Relaxed structures from a DFT study of interstitial H near the interface of HfO2 on Ge(001)

They can include metastable forms and reference structures, such as a clean host or a free molecule. Learned potentials proposed many of the starting structures, and made any amorphous part.

A periodic cell (Ge88H5Hf37O86, charge -1), relaxed in r2SCAN:
216
Lattice="11.3521 0 0 0 11.3521 0 -0.0988 -0.4446 27.7928" pbc="T T T"
Ge 0.361 2.438 0.48
Ge 8.18 5.5 0.531
Ge 5.887 7.926 0.485
Ge 11.131 8.743 0.485
Ge 2.672 0.042 0.592
Ge 5.131 3.224 0.648
Ge 3.309 4.985 0.628
Ge 8.807 11.272 0.708
Ge 9.837 7.006 1.689
Ge 7.09 9.771 1.713
Ge 4.215 1.366 1.924
Ge 1.468 4.088 1.935
Ge 4.21 6.886 1.921
Ge 6.946 4.085 2.041
Ge 1.331 9.901 1.982
Ge 10.106 1.395 2.08
Ge 11.303 5.602 3.163
Ge 8.496 8.407 3.247
Ge 5.677 11.219 3.195
Ge 2.798 8.41 3.266
Ge 2.789 2.672 3.437
Ge 8.506 2.742 3.364
Ge 5.644 5.598 3.45
Ge 0.031 11.263 3.52
Ge 7.079 1.257 4.696
Ge 9.921 4.234 4.715
Ge 1.365 6.983 4.661
Ge 4.246 9.847 4.685
Ge 4.211 4.14 4.792
Ge 7.087 7.054 4.765
Ge 9.877 9.805 4.756
Ge 1.427 1.329 4.914
Ge 5.676 2.711 6.128
Ge 2.774 5.592 6.126
Ge -0.018 8.399 6.126
Ge 11.316 2.81 6.192
Ge 8.507 5.636 6.166
Ge 5.652 8.462 6.158
Ge 2.877 11.24 6.219
Ge 8.472 11.238 6.154
Ge 7.071 4.172 7.539
Ge 4.188 7.025 7.532
Ge 4.295 1.342 7.616
Ge 9.875 1.348 7.552
Ge 1.399 4.222 7.609
Ge 9.925 7.038 7.601
Ge 1.392 9.817 7.564
Ge 7.069 9.866 7.605
Ge -0.021 -0.058 8.939
Ge 5.611 5.596 8.928
Ge 5.684 -0.078 9.043
Ge 2.841 2.783 8.989
Ge 8.488 2.785 8.978
Ge -0.016 5.64 9.023
Ge 2.813 8.432 8.997
Ge 8.518 8.48 9.015
Ge 1.453 1.296 10.343
Ge 7.037 7.022 10.319
Ge 7.101 1.383 10.434
Ge 4.231 4.227 10.446
Ge 9.935 4.182 10.396
Ge 4.173 9.908 10.403
Ge 1.361 7.085 10.463
Ge 9.943 9.924 10.455
Ge 0.066 2.74 11.734
Ge 8.444 5.614 11.727
Ge 5.633 8.456 11.722
Ge 5.631 2.745 11.844
Ge 8.586 0.055 11.891
Ge 2.734 5.626 11.861
Ge 11.298 8.496 11.938
Ge 2.56 11.075 11.86
Ge 4.023 1.301 13.023
Ge 7.035 9.963 13.098
Ge 7.207 4.086 13.19
Ge 9.812 6.993 13.232
Ge 4.176 7.081 13.188
Ge 1.317 4.183 13.27
Ge 10.1 1.437 13.352
Ge 0.973 9.539 13.947
Ge 5.823 5.707 14.287
Ge 5.424 -0.101 14.379
Ge 10.803 5.165 14.476
Ge 8.186 8.376 14.526
Ge 2.674 2.604 14.596
Ge 9.155 3.329 14.579
O 6.761 7.244 14.72
Ge 3.14 8.759 14.689
H 0.157 8.625 14.922
Ge 0.255 0.306 15.015
O 4.322 10.07 15.223
H 6.189 0.597 15.514
O 1.569 1.474 15.587
O 3.786 3.181 15.773
H 11.235 5.48 15.895
O 5.737 5.3 16.012
O 8.906 2.948 16.332
O 2.925 5.76 16.299
O 8.091 8.768 16.275
O 2.711 8.473 16.36
O 10.761 0.009 16.555
O 8.45 5.88 16.659
Hf 6.625 7.095 16.866
O -0.021 8.073 17.11
O 5.078 8.146 17.224
O 7.989 0.431 17.262
Hf 4.014 4.495 17.339
O 4.301 0.625 17.392
O 5.848 3.064 17.433
Hf 7.587 4.157 17.462
Hf 1.796 6.975 17.478
Hf 4.05 9.846 17.537
O 2.046 10.645 17.51
Hf 2.392 1.262 17.931
O 2.255 3.312 17.928
O 0.232 5.693 17.884
Hf 6.229 1.167 17.973
Hf 9.791 1.548 18.023
Hf 8.115 9.896 18.145
Hf 9.828 6.889 18.16
Hf 0.21 9.907 18.158
O 6.075 10.323 18.245
O 5.936 5.609 18.362
O 7.709 7.662 18.537
O 0.482 1.147 18.701
O 8.075 2.523 18.83
O 10.497 3.39 18.838
O 2.844 5.67 18.813
O 9.692 -0.219 18.933
O 9.818 8.853 18.87
O 8.424 5.112 18.999
O 1.774 8.377 18.977
Hf 0.936 4.248 19.151
O 3.917 9.861 19.552
O 5.755 0.985 19.884
O 2.849 1.087 19.884
O 4.249 3.713 19.89
Hf 6.879 6.387 19.95
O 10.255 6.532 20.034
O 0.457 10.282 20.144
O 7.708 10.172 20.155
Hf 9.105 3.753 20.439
O 6.017 8.133 20.518
Hf 5.705 10.232 20.548
O 1.268 2.944 20.743
Hf 3.414 5.406 20.782
Hf 2.397 9.072 20.784
Hf 0.864 0.94 20.885
O 10.15 1.659 20.859
Hf 4.428 2.07 20.942
O 1.289 5.464 20.873
Hf 9.574 10.252 20.934
O 7.903 5.28 21.299
O 3.371 7.342 21.289
O 5.397 5.741 21.435
O 10.491 4.408 21.738
Hf 10.898 6.667 21.872
O 9.469 8.494 21.905
O 4.187 9.54 22.018
O 1.968 10.816 22.044
O 8.083 2.933 22.085
O 0.874 8.259 22.08
O 5.415 0.304 22.258
O 10.832 -0.277 22.389
O 8.35 0.032 22.431
Hf 5.169 7.723 22.371
O 3.18 1.73 22.493
Hf 0.974 3.962 22.524
O 3.016 4.405 22.513
O 5.32 3.109 22.59
Hf 6.788 4.455 22.75
Hf 9.531 1.643 22.797
O 6.731 9.162 22.815
O 0.348 1.996 23.124
Hf 3.62 -0.149 23.311
O 6.756 6.651 23.34
O 9.515 6.4 23.388
Hf 0.623 9.751 23.439
O 0.721 5.782 23.482
Hf 8.371 8.154 23.684
Hf 6.757 -0.285 23.787
Hf 3.741 3.214 23.982
O 2.497 9.699 24.217
O 4.594 7.461 24.309
O 9.606 3.371 24.425
O 10.366 8.928 24.453
O 1.716 3.647 24.592
O 7.348 4.58 24.689
O 4.979 10.466 24.68
O 9.723 0.918 24.758
O 7.131 1.5 24.757
O 2.926 1.36 24.893
O 4.787 4.691 24.859
O 8.054 9.886 24.92
Hf 0.932 1.661 25.082
Hf 9.311 5.352 25.069
O 0.448 -0.332 25.151
Hf 6.047 6.253 25.264
Hf 1.409 5.688 25.41
O 8.089 6.998 25.481
Hf 3.655 8.8 25.582
Hf 9.836 10.472 25.642
Hf 8.592 2.282 25.789
O 2.189 7.457 25.773
O 10.97 5.697 26.136
O 11.031 2.341 26.643
O 5.245 7.781 26.642
O 2.535 4.803 26.861
O 8.613 0.471 27.03
H 5.518 2.388 27.033
O 8.636 4.085 26.955
H 0.372 7.941 26.972
O 3.336 9.935 27.217
O 1.503 0.845 27.61
O 6.697 6.014 27.609
O 9.917 9.668 27.639

A periodic cell (Ge88H5Hf37O86, net moment 1 μB), relaxed in r2SCAN:
216
Lattice="11.3521 0 0 0 11.3521 0 -0.0988 -0.4446 27.7928" pbc="T T T"
Ge 11.074 8.848 0.392
Ge 0.413 2.488 0.474
Ge 8.194 5.541 0.515
Ge 5.887 7.973 0.486
Ge 8.744 0.036 0.644
Ge 2.712 0.067 0.591
Ge 5.155 3.256 0.655
Ge 3.349 5.031 0.657
Ge 9.852 7.064 1.645
Ge 7.097 9.824 1.699
Ge 4.238 1.399 1.933
Ge 1.504 4.121 1.946
Ge 4.239 6.919 1.947
Ge 1.316 9.924 1.93
Ge 10.109 1.433 2.032
Ge 6.97 4.124 2.037
Ge 11.317 5.642 3.136
Ge 2.786 8.436 3.243
Ge 8.507 8.442 3.223
Ge 5.689 11.241 3.198
Ge 8.525 2.769 3.346
Ge 2.812 2.7 3.446
Ge 5.669 5.62 3.461
Ge 0.022 11.284 3.476
Ge 7.102 1.276 4.691
Ge 9.939 4.257 4.689
Ge 1.38 6.998 4.659
Ge 9.89 9.822 4.743
Ge 4.246 9.86 4.664
Ge 4.24 4.155 4.802
Ge 7.114 7.078 4.757
Ge 1.427 1.335 4.884
Ge 5.696 2.714 6.136
Ge 2.796 5.6 6.13
Ge 8.529 5.644 6.149
Ge -0.016 8.403 6.122
Ge 5.655 8.47 6.139
Ge 11.323 2.816 6.166
Ge 2.875 11.241 6.192
Ge 8.489 11.25 6.154
Ge 7.106 4.174 7.529
Ge 4.219 7.027 7.539
Ge 4.292 1.325 7.599
Ge 9.897 1.359 7.551
Ge 1.409 4.21 7.589
Ge 9.942 7.021 7.601
Ge 1.406 9.817 7.552
Ge 7.08 9.857 7.588
Ge -0.012 -0.074 8.935
Ge 5.662 5.593 8.925
Ge 5.692 -0.091 9.023
Ge 2.845 2.77 8.973
Ge 8.507 2.786 8.987
Ge 0.001 5.608 9.019
Ge 2.794 8.404 8.99
Ge 8.524 8.459 9.002
Ge 1.399 1.34 10.352
Ge 7.109 1.358 10.412
Ge 4.255 4.209 10.395
Ge 9.962 4.167 10.421
Ge 7.083 7.001 10.35
Ge 4.225 9.825 10.372
Ge 9.952 9.898 10.429
Ge 1.37 7.035 10.471
Ge 2.794 -0.092 11.745
Ge 0 2.696 11.843
Ge 5.658 2.754 11.799
Ge 2.779 5.561 11.832
Ge 8.534 5.624 11.773
Ge 5.623 8.371 11.757
Ge 8.57 0.005 11.852
Ge -0.018 8.5 11.919
Ge 7.258 4.053 13.149
Ge 7.043 9.904 13.06
Ge 4.153 1.356 13.156
Ge 4.193 6.963 13.234
Ge 1.374 4.142 13.27
Ge 9.888 7.043 13.292
Ge 1.476 9.913 13.325
Ge 10.04 1.297 13.418
Ge 5.893 5.626 14.302
Ge 5.502 -0.181 14.424
Ge 8.184 8.363 14.533
Ge 9.057 3.192 14.632
Ge 0.097 5.726 14.562
Ge 3.178 8.724 14.627
Ge 2.629 2.535 14.679
O 6.773 7.205 14.693
Ge 0.277 0.065 14.902
H 1.16 6.759 14.963
O 4.374 9.999 15.221
O 1.478 1.337 15.516
H 6.31 0.477 15.557
H 10.843 5.067 15.782
O 5.849 5.184 16.015
O 3.529 2.843 16.123
O 2.579 8.467 16.235
O 7.994 8.797 16.246
O 8.71 2.965 16.348
O 10.878 10.788 16.328
O 3.023 5.635 16.376
O 8.444 5.911 16.683
Hf 6.566 7.101 16.849
O -0.031 7.921 17.041
O 4.949 8.061 17.179
O 4.301 0.53 17.329
Hf 1.809 6.896 17.422
O 8.054 0.488 17.481
O 5.764 3.015 17.502
Hf 7.471 4.175 17.484
O 2.056 10.643 17.54
Hf 3.968 4.387 17.562
Hf 3.997 9.8 17.557
Hf 2.398 1.306 17.719
O 0.236 5.637 17.888
Hf 6.181 1.089 17.956
Hf 0.223 9.714 18.047
O 2.171 3.329 18.107
Hf 9.81 6.717 18.195
Hf 8.146 9.809 18.152
O 6.084 10.267 18.193
O 5.816 5.607 18.364
Hf 9.706 1.55 18.498
O 7.582 7.698 18.52
O 0.473 1.199 18.57
O 9.836 10.894 18.827
O 2.771 5.674 18.897
O 1.842 8.322 18.895
O 9.83 8.616 18.875
O 8.009 2.701 18.985
O 10.432 3.472 18.962
O 8.296 5.245 18.979
Hf 0.872 4.284 19.284
O 3.932 9.878 19.572
O 2.862 1.12 19.748
O 5.731 0.961 19.855
O 4.23 3.757 19.857
Hf 6.759 6.429 19.935
O 0.557 10.215 20.068
O 7.733 10.179 20.126
O 10.23 6.118 20.166
Hf 9.045 4.013 20.47
O 5.944 8.155 20.507
O 10.061 1.37 20.599
Hf 5.728 10.233 20.574
Hf 0.974 0.863 20.662
Hf 2.401 9.097 20.75
O 1.238 2.881 20.815
Hf 3.385 5.431 20.848
Hf 4.412 2.082 20.887
Hf 9.576 10.376 20.94
O 1.232 5.448 21.015
O 7.832 5.429 21.341
O 3.332 7.356 21.329
O 5.351 5.777 21.474
O 10.443 3.924 21.912
Hf 10.971 6.743 21.93
O 9.53 8.564 21.896
O 4.165 9.546 22.037
O 2.008 10.842 21.985
O 8.05 3.006 22.058
O 0.889 8.319 22.133
O 5.425 0.321 22.215
O 8.363 0.131 22.348
O 10.892 -0.141 22.358
Hf 5.153 7.759 22.402
O 3.205 1.749 22.471
O 5.333 3.139 22.485
O 3.034 4.393 22.533
Hf 1.005 3.891 22.621
Hf 9.661 1.827 22.729
O 6.742 9.215 22.715
Hf 6.761 4.489 22.771
Hf 3.645 -0.123 23.291
O 0.353 2.042 23.373
O 9.533 6.437 23.352
O 6.766 6.697 23.375
Hf 0.597 9.877 23.448
O 0.636 5.725 23.523
Hf 8.378 8.202 23.637
Hf 6.81 -0.184 23.724
Hf 3.856 3.201 23.967
O 4.594 7.484 24.328
O 2.434 9.874 24.301
O 9.563 3.404 24.422
O 10.326 9.058 24.431
O 9.273 0.977 24.603
O 5.002 10.425 24.614
O 6.709 1.632 24.727
O 1.865 3.69 24.66
O 7.394 4.533 24.73
O 4.9 4.724 24.756
O 3.108 1.395 24.914
O 7.966 9.883 24.885
O 0.285 -0.14 25.128
Hf 9.384 5.382 25.06
Hf 1.132 1.722 25.224
Hf 6.085 6.306 25.289
Hf 1.454 5.736 25.435
O 8.13 6.997 25.464
Hf 8.248 2.454 25.616
Hf 3.683 8.881 25.552
Hf 9.708 10.633 25.578
O 2.182 7.533 25.685
O 11.009 5.741 26.166
O 11.19 2.473 26.642
O 5.242 7.818 26.643
O 8.639 4.119 26.949
O 2.623 4.955 26.894
H 0.294 8.061 26.864
O 8.497 0.6 26.976
H 5.532 2.419 27.035
O 3.396 9.953 27.236
O 1.574 0.888 27.578
O 6.701 6.059 27.606
O 9.852 9.785 27.573

A periodic cell (Ge88H5Hf37O86, net moment 1 μB), relaxed in r2SCAN:
216
Lattice="11.3521 0 0 0 11.3521 0 -0.0988 -0.4446 27.7928" pbc="T T T"
Ge 11.003 8.815 0.414
Ge 0.443 2.445 0.456
Ge 8.132 5.49 0.53
Ge 5.844 7.93 0.508
Ge 2.673 0.003 0.623
Ge 3.329 4.979 0.614
Ge 8.681 0.027 0.677
Ge 5.114 3.2 0.665
Ge 9.787 7.024 1.663
Ge 7.047 9.791 1.722
Ge 1.487 4.094 1.937
Ge 4.178 6.868 1.938
Ge 1.259 9.873 1.947
Ge 4.19 1.358 1.954
Ge 10.087 1.43 2.015
Ge 6.913 4.08 2.06
Ge 11.275 5.602 3.135
Ge 2.742 8.393 3.244
Ge 8.457 8.415 3.244
Ge 5.641 11.205 3.223
Ge 8.495 2.744 3.352
Ge 2.78 2.683 3.461
Ge 5.617 5.596 3.468
Ge 11.33 11.27 3.475
Ge 7.065 1.251 4.699
Ge 9.896 4.232 4.705
Ge 1.333 6.963 4.663
Ge 4.19 9.821 4.678
Ge 4.198 4.138 4.825
Ge 7.058 7.055 4.774
Ge 9.845 9.808 4.753
Ge 1.383 1.315 4.892
Ge 5.667 2.701 6.144
Ge 2.745 5.579 6.149
Ge 11.302 8.389 6.119
Ge 11.289 2.797 6.186
Ge 8.487 5.633 6.161
Ge 5.612 8.457 6.16
Ge 2.839 11.231 6.199
Ge 8.443 11.232 6.172
Ge 4.26 1.319 7.606
Ge 9.855 1.337 7.571
Ge 1.364 4.196 7.624
Ge 7.063 4.166 7.55
Ge 4.17 7.011 7.553
Ge 9.9 7.024 7.606
Ge 1.365 9.806 7.555
Ge 7.03 9.851 7.62
Ge 11.299 -0.1 8.949
Ge 5.608 5.585 8.947
Ge 2.84 2.777 8.986
Ge 8.475 2.783 9
Ge 11.305 5.622 9.033
Ge 2.757 8.404 9.001
Ge 8.508 8.475 9.019
Ge 5.657 -0.071 9.052
Ge 1.376 1.327 10.323
Ge 7.049 7.007 10.337
Ge 9.912 4.178 10.437
Ge 4.172 9.841 10.388
Ge 7.086 1.374 10.45
Ge 4.225 4.205 10.457
Ge 1.321 7.055 10.487
Ge 9.926 9.892 10.494
Ge 5.643 8.437 11.736
Ge 2.73 -0.086 11.77
Ge 0.022 2.72 11.788
Ge 2.726 5.606 11.847
Ge 8.471 5.645 11.788
Ge 8.584 0.054 11.895
Ge 5.671 2.775 11.867
Ge -0.021 8.509 11.998
Ge 4.118 1.352 13.144
Ge 7.042 9.955 13.097
Ge 4.171 7.057 13.167
Ge 7.231 4.1 13.262
Ge 1.32 4.166 13.276
Ge 9.857 7.017 13.327
Ge 10.055 1.415 13.421
Ge 1.407 9.997 13.446
Ge 5.811 5.706 14.327
Ge 5.492 -0.127 14.451
Ge 10.839 5.158 14.528
Ge 8.166 8.37 14.54
Ge 2.691 2.63 14.65
Ge 9.172 3.337 14.65
Ge 3.199 8.825 14.607
O 6.722 7.256 14.767
Ge 0.296 0.306 15.006
O 4.436 10.012 15.308
H 3.065 5.742 15.368
H 6.277 0.596 15.557
O 1.59 1.492 15.647
O 3.852 3.225 15.78
H 11.294 5.464 15.943
O 5.629 5.36 16.066
O 2.666 8.41 16.212
O 2.849 5.65 16.299
O 8.055 8.766 16.282
O 8.953 2.965 16.411
O 10.805 -0.089 16.523
O 8.403 5.875 16.677
Hf 6.589 7.11 16.911
O 0.022 8.109 17.104
O 8.036 0.492 17.306
O 4.279 0.635 17.386
O 4.936 7.987 17.394
O 5.888 3.051 17.451
Hf 7.639 4.176 17.548
Hf 4.141 4.353 17.483
Hf 1.785 7.074 17.498
O 2.074 10.598 17.499
Hf 4.066 9.778 17.592
Hf 6.198 1.105 17.942
Hf 2.381 1.223 17.89
O 2.293 3.28 17.901
O 0.267 5.745 17.923
O 6.087 10.301 17.992
Hf 9.776 1.597 18.103
Hf 8.132 9.913 18.093
Hf 0.198 9.961 18.146
Hf 9.842 6.897 18.202
O 6.016 5.546 18.42
O 7.706 7.674 18.549
O 0.47 1.117 18.672
O 2.913 5.667 18.73
O 10.548 3.433 18.842
O 9.821 8.871 18.814
O 8.119 2.589 18.919
O 9.706 -0.211 18.974
O 8.534 5.178 19.04
O 1.909 8.384 18.975
Hf 0.995 4.253 19.121
O 3.998 9.9 19.627
O 4.27 3.695 19.726
O 5.754 0.919 19.858
O 2.832 1.073 19.861
Hf 6.924 6.413 19.991
O 10.318 6.64 20.074
O 7.657 10.127 20.066
O 0.549 10.274 20.124
Hf 9.173 3.784 20.491
O 5.998 8.114 20.546
O 1.289 2.937 20.713
Hf 3.462 5.436 20.723
Hf 5.737 10.213 20.705
Hf 0.857 0.933 20.843
O 10.165 1.753 20.833
O 1.358 5.467 20.822
Hf 2.408 9.114 20.829
Hf 4.422 2.059 20.863
Hf 9.479 10.262 20.948
O 7.935 5.299 21.341
O 3.367 7.338 21.302
O 5.422 5.739 21.436
O 10.56 4.469 21.767
Hf 10.941 6.697 21.924
O 9.434 8.505 21.93
O 8.143 2.957 22.14
O 4.119 9.509 22.116
O 1.954 10.864 22.09
O 0.873 8.341 22.157
O 10.801 -0.202 22.332
O 8.296 0.043 22.269
O 5.417 0.287 22.27
O 5.38 3.105 22.414
O 3.116 4.358 22.401
Hf 5.152 7.707 22.407
O 3.232 1.734 22.471
Hf 1.077 3.98 22.489
O 6.697 9.209 22.742
Hf 9.595 1.668 22.812
Hf 6.777 4.467 22.75
O 0.345 2.082 23.183
Hf 3.624 -0.126 23.356
O 0.833 5.8 23.444
O 9.577 6.407 23.445
O 6.781 6.651 23.38
Hf 0.567 9.863 23.485
Hf 8.356 8.132 23.693
Hf 6.806 -0.208 23.809
Hf 3.885 3.17 23.914
O 4.608 7.471 24.341
O 2.372 9.907 24.406
O 9.554 3.218 24.483
O 1.884 3.687 24.526
O 10.291 9.046 24.468
O 8.85 0.802 24.574
O 6.451 1.664 24.74
O 7.39 4.428 24.715
O 4.915 4.717 24.671
O 4.986 10.412 24.663
O 3.059 1.393 24.904
O 0.093 -0.01 25.039
O 7.888 9.755 24.952
Hf 1.093 1.786 25.127
Hf 9.367 5.28 25.1
Hf 6.061 6.274 25.312
Hf 1.499 5.721 25.387
O 8.111 6.889 25.501
Hf 8.042 2.44 25.603
Hf 3.678 8.865 25.591
Hf 9.611 10.588 25.617
O 2.195 7.513 25.721
O 11.041 5.654 26.088
O -0.03 2.54 26.626
O 5.23 7.784 26.649
O 2.677 4.86 26.804
O 8.579 4.066 26.949
H 0.179 8.004 26.871
O 8.413 0.585 26.995
H 5.512 2.37 27.046
O 3.412 9.896 27.291
O 1.519 0.771 27.567
O 6.637 6.001 27.601
O 9.784 9.765 27.584

A periodic cell (Ge88H5Hf37O86, net moment 1 μB), relaxed in r2SCAN:
216
Lattice="11.3521 0 0 0 11.3521 0 -0.0988 -0.4446 27.7928" pbc="T T T"
Ge 0.33 2.402 0.475
Ge 8.139 5.485 0.538
Ge 5.852 7.923 0.494
Ge 11.123 8.707 0.463
Ge 2.636 0.008 0.631
Ge 5.102 3.192 0.627
Ge 3.275 4.947 0.613
Ge 8.822 11.213 0.697
Ge 9.824 6.979 1.678
Ge 7.08 9.75 1.71
Ge 4.197 1.345 1.926
Ge 1.448 4.05 1.933
Ge 4.176 6.854 1.908
Ge 6.912 4.052 2.031
Ge 1.297 9.855 1.998
Ge 10.084 1.36 2.079
Ge 11.289 5.57 3.154
Ge 8.484 8.381 3.239
Ge 5.67 11.2 3.188
Ge 8.482 2.713 3.349
Ge 2.775 8.37 3.266
Ge 2.775 2.646 3.439
Ge 5.619 5.571 3.438
Ge 0.011 11.236 3.525
Ge 7.068 1.237 4.695
Ge 9.907 4.2 4.698
Ge 1.35 6.943 4.665
Ge 7.075 7.023 4.748
Ge 4.238 9.812 4.66
Ge 4.198 4.115 4.788
Ge 9.86 9.777 4.754
Ge 1.419 1.296 4.908
Ge 5.669 2.693 6.131
Ge 2.773 5.564 6.134
Ge 5.643 8.436 6.143
Ge 11.316 8.365 6.124
Ge 11.309 2.78 6.18
Ge 8.502 5.608 6.151
Ge 2.876 11.2 6.199
Ge 8.47 11.223 6.155
Ge 7.072 4.159 7.53
Ge 4.195 7.001 7.529
Ge 1.393 9.78 7.542
Ge 4.288 1.299 7.593
Ge 9.884 1.326 7.553
Ge 1.391 4.186 7.598
Ge 9.913 7.003 7.599
Ge 7.063 9.841 7.579
Ge -0.021 -0.116 8.937
Ge 5.632 5.59 8.941
Ge 5.703 -0.092 9.032
Ge 2.84 2.74 8.97
Ge 8.498 2.779 8.975
Ge -0.009 5.609 9.024
Ge 2.788 8.387 8.995
Ge 8.499 8.457 9.007
Ge 1.407 1.295 10.328
Ge 7.131 1.362 10.415
Ge 4.233 4.188 10.392
Ge 9.94 4.174 10.398
Ge 7.036 7.036 10.352
Ge 4.236 9.817 10.35
Ge 9.932 9.878 10.439
Ge 1.36 7.038 10.477
Ge 2.841 -0.097 11.75
Ge 8.516 5.681 11.744
Ge 0.026 2.696 11.779
Ge 5.677 2.768 11.806
Ge 2.778 5.564 11.843
Ge 5.628 8.444 11.819
Ge 8.608 0.031 11.886
Ge -0.009 8.522 11.953
Ge 4.201 1.35 13.137
Ge 7.258 4.111 13.115
Ge 7.034 10.018 13.114
Ge 1.323 4.151 13.234
Ge 4.177 7.003 13.214
Ge 9.898 7.031 13.311
Ge 1.514 9.949 13.316
Ge 10.086 1.376 13.405
Ge 5.889 5.688 14.298
Ge 10.821 5.116 14.502
H 1.372 7.124 14.517
Ge 8.198 8.42 14.525
Ge 5.585 -0.016 14.585
Ge 2.697 2.613 14.613
Ge 9.111 3.321 14.573
Ge 2.536 8.147 14.594
O 6.792 7.261 14.69
Ge 0.42 0.191 14.89
O 4.613 10.197 15.442
H 6.467 0.871 15.499
O 1.627 1.431 15.55
O 3.845 3.284 15.688
H 11.278 5.372 15.926
O 5.869 5.285 16.019
O 8.043 8.874 16.243
O 8.68 3.065 16.263
O 3.046 5.819 16.3
O 2.625 8.543 16.293
O 11.027 10.817 16.263
O 8.492 5.99 16.658
Hf 6.618 7.177 16.851
O -0.033 7.959 17.045
O 5.012 8.1 17.293
Hf 4.058 4.503 17.371
Hf 4.095 9.876 17.424
O 8.084 0.589 17.534
O 4.336 0.722 17.472
O 5.794 3.115 17.495
Hf 7.512 4.235 17.454
Hf 1.84 6.943 17.467
O 2.119 10.664 17.576
O 2.346 3.31 17.896
O 0.281 5.656 17.886
Hf 2.422 1.256 18.014
Hf 0.301 9.762 17.992
Hf 6.232 1.236 18.075
Hf 8.14 9.918 18.131
Hf 9.853 6.771 18.189
O 6.154 10.384 18.231
O 5.862 5.675 18.35
O 7.678 7.779 18.514
Hf 9.726 1.594 18.606
O 0.48 1.313 18.676
O 9.926 10.898 18.689
O 2.845 5.641 18.825
O 10.466 3.54 18.926
O 8.323 5.312 18.948
O 1.842 8.349 18.917
O 8.014 2.775 18.967
Hf 1.002 4.211 19.149
O 9.967 8.633 19.058
O 4.011 9.92 19.552
Hf 6.797 6.507 19.921
O 5.795 1.013 19.979
O 2.84 1.083 19.967
O 4.229 3.718 19.983
O 0.607 10.311 20.034
O 10.238 6.146 20.099
O 7.876 10.233 20.16
Hf 9.131 4.151 20.442
O 6.008 8.225 20.537
Hf 5.771 10.287 20.616
O 10.026 1.48 20.662
Hf 2.46 9.158 20.705
Hf 9.803 9.952 20.729
O 1.204 2.915 20.755
Hf 3.403 5.434 20.819
Hf 0.867 0.907 20.907
O 1.298 5.408 20.885
Hf 4.435 2.082 21.046
O 7.876 5.539 21.317
O 3.349 7.392 21.268
O 5.374 5.807 21.438
O 10.477 4.361 21.932
Hf 10.89 6.628 21.934
O 9.408 8.349 21.869
O 8.092 3.12 21.991
O 0.787 8.295 21.967
O 4.162 9.597 22.025
O 1.926 10.838 22.081
O 5.33 0.361 22.345
O 10.737 10.967 22.272
Hf 5.121 7.792 22.392
O 3.127 1.785 22.546
Hf 0.99 3.94 22.526
O 8.117 0.303 22.566
O 3.03 4.458 22.575
Hf 9.43 1.707 22.708
O 5.313 3.163 22.672
Hf 6.774 4.545 22.709
O 6.693 9.244 22.794
O 0.289 1.933 23.043
Hf 3.555 -0.127 23.371
O 9.503 6.391 23.445
O 6.703 6.723 23.361
Hf 0.583 9.722 23.397
O 0.759 5.825 23.469
Hf 8.322 8.152 23.68
Hf 6.696 -0.227 23.883
Hf 3.72 3.252 24.046
O 2.44 9.65 24.209
O 4.532 7.469 24.311
O 9.498 3.359 24.43
O 10.318 8.924 24.41
O 1.639 3.628 24.577
O 9.646 0.921 24.691
O 7.254 4.631 24.651
O 4.881 10.451 24.734
O 2.848 1.354 24.926
O 8.011 9.878 24.92
O 6.976 1.506 24.98
Hf 0.854 1.657 25.028
O 4.682 4.725 24.995
O 0.395 -0.331 25.091
Hf 9.234 5.339 25.101
Hf 5.987 6.274 25.276
Hf 1.37 5.683 25.416
O 8.038 7.007 25.497
Hf 3.605 8.803 25.599
Hf 9.802 10.478 25.601
Hf 8.56 2.243 25.82
O 2.152 7.435 25.829
O 10.923 5.683 26.122
O 10.991 2.295 26.637
O 5.208 7.791 26.656
O 2.434 4.732 26.876
O 8.644 0.429 27.034
H 5.495 2.336 27.024
O 8.572 4.073 26.951
H 0.413 7.907 26.976
O 3.293 9.904 27.255
O 1.444 0.775 27.648
O 6.663 6.013 27.631
O 9.916 9.624 27.608
